Simulation summary

Task: estimate the r2SCAN+rVV10 result for Te6V2Zr in C2/m, #12.
Answer: plasma frequency 2.40 eV, rms Fermi velocity 3.40 ×10⁵ m/s, resistivity times mean free path 36.2 ×10⁻¹⁶ Ω m², lowest plasma frequency 1.78 eV, highest plasma frequency 2.89 eV and resistivity times mean free path along best axis 27.1 ×10⁻¹⁶ Ω m²